Simulation summary

beryllium sulfate (Pc); HSE06; computed least direct gap 9.10 eV
ZnGe<sub>2</sub>P<sub>2</sub> (P1); r²SCAN; volume 20.5 Å³/atom